First-principles data

[HSE] trigonal Ag₂LiSb₂Yb (P-3m1, trigonal), -1.5% biaxial strain parallel to (0001): theoretical band gap = 0.00 eV
[r²SCAN] rhombohedral Cd₃MgS₂Te₂ (R3m, rhombohedral): density = 4.778 g/cm³, mean distance to the nearest neighbour = 2.588 Å, lattice constant a = 4.373 Å, lattice constant c = 42.86 Å, mean distance from the Mg site to its 4 nearest neighbours = 2.664 Å
[GGA-PBEsol] KRuO3 (Pm-3m): Poisson's ratio (Hill average) = 0.267, longitudinal speed of sound in a polycrystal = 7.731 km/s, transverse speed of sound in a polycrystal = 4.359 km/s, elastic Debye temperature = 640.3 K
[SevenNet-l3i5 (machine-learned potential)] rhombohedral SSn₅Te₄ (R3m, rhombohedral): lowest optical phonon at the zone centre (negative if imaginary) = 25.67 cm⁻¹